When gaseous TiF3Cl⁻ (doublet, anion of: chlorotrifluorotitanium) is calculated with ωB97X-D3(BJ), the highest Hirshfeld spin population among the fluorine atoms is 0.03 and the Hirshfeld spin population ρ_spin(Cl) is 0.03.
When gaseous WF5(NCO)⁺ (doublet, cation of: pentafluoro(isocyanato)tungsten) is calculated with ωB97X-D3(BJ), the highest Hirshfeld spin population among the fluorine atoms is 0.02 and the Hirshfeld spin population on the isocyanato ligand is 0.96.
When gaseous WF4Cl2⁻ (doublet, anion of: dichlorotetrafluorotungsten) is calculated with ωB97X-D3(BJ), the highest Hirshfeld spin population among the fluorine atoms is 0.06 and the Hirshfeld spin population on each Cl atom is 0.06.
We ran ωB97X-D3(BJ) on gaseous SiF3(OAc)⁻ (doublet, anion of: (acetato)trifluorosilane) and found that its highest Hirshfeld spin population among the fluorine atoms is 0.01 and its Hirshfeld spin population on the acetato ligand is 0.95.
We ran ωB97X-D3(BJ) on gaseous SiF3Cl⁻ (doublet, anion of: chlorotrifluorosilane) and found that its highest Hirshfeld spin population among the fluorine atoms is 0.10 and its Hirshfeld spin population ρ_spin(Cl) is 0.21.
We ran ωB97X-D3(BJ) on gaseous WF5(SMe)⁻ (doublet, anion of: pentafluoro(methanethiolato)tungsten) and found that its highest Hirshfeld spin population among the fluorine atoms is 0.05 and its Hirshfeld spin population on the methanethiolato ligand is 0.04.
We ran ωB97X-D3(BJ) on gaseous MoF5(SMe)⁺ (doublet, cation of: pentafluoro(methanethiolato)molybdenum) and found that its highest Hirshfeld spin population among the fluorine atoms is 0.01 and its Hirshfeld spin population on the methanethiolato ligand is 0.97.
We ran ωB97X-D3(BJ) on gaseous SiF3Br⁻ (doublet, anion of: bromotrifluorosilane) and found that its highest Hirshfeld spin population among the fluorine atoms is 0.09 and its Hirshfeld spin population ρ_spin(Br) is 0.26.